DFT results

Ta2Al3Ti2 [R-3m]; HSE06; softest optical mode frequency at q = 0 (negative if unstable): 113.8 cm^-1
Ba2TlSbO6 [Fm-3m], -3% biaxial strain in the (001) plane; HSE06; theoretical electronic band gap: 1.46 eV
palmierite-type barium orthovanadate, biaxially strained by +1% in the (0001) plane; SCAN+rVV10; theoretical lowest direct bandgap: 4.381 eV [experimental value: unstrained Ba3V2O8 (rhombohedral, R-3m): optical gap = 4.0 eV (fundamental absorption boundary, optical absorption)]
C5H4I2OS2 [C2/c]; DD-r2SCANH+SOC; theoretical lowest direct bandgap: 3.679 eV
Zr3Pt4As4 [I-42m], on the lattice of Zr3Pt4Sb4; HISS; theoretical electronic band gap: 0.93 eV
Ga4BPAs4 [Imm2], biaxially strained by +1% in the (100) plane; HSE06; largest Ga–ligand distance in the first coordination shell: 2.433 Å; lattice strain perpendicular to the (100) planes: -0.498 %
ordered In0.2Ga0.8P [Cm]; revPBE0; theoretical lowest direct bandgap: 3.031 eV
TiCoGe [P-62m], at p = 5 GPa; LDA; total magnetic moment per atom: 0.00 μB/atom
ordered Ta0.5Nb0.5Sn2 [I422], biaxially strained by +4.5% in the (110) plane; r2SCAN+SOC; electronic density of states near the Fermi level (within about 0.2 eV): 0.586 states/eV per atom
GeSi5C6 [P-4m2], lattice parameters set to SnSi5C6 values; GFN1-xTB (tight binding); theoretical electronic band gap: 1.99 eV
Si2H7NS [Cc], +1.5% biaxial (001) strain at constant perpendicular cell length; HSE06+BSE; binding energy E_bind of the lowest momentum-direct exciton: 0.625 eV; first bright exciton energy E_X: 3.463 eV; real part of the complex refractive index at 589 nm with excitonic effects: 2.102
C5H4P2O3Se2 [P-1]; rVV10 (remark: doubtful: the cell isn't fully relaxed); reciprocal of the direction-averaged inverse hole effective mass: 1.808 m₀; G_VRH: 4.77 GPa; isotropic Young's modulus in the Voigt–Reuss–Hill (VRH) scheme: 12.84 GPa; Poisson's ratio from the Hill-averaged bulk and shear moduli: 0.346